First-principles data

r2SCAN gives Heusler LiPd2Ge (space group Fm-3m) an absorption of a small sphere in water (400 to 700 nm) of 35 μm²/μm³ and an absorption of a small sphere in water (700 to 1350 nm) of 3.2 μm²/μm³.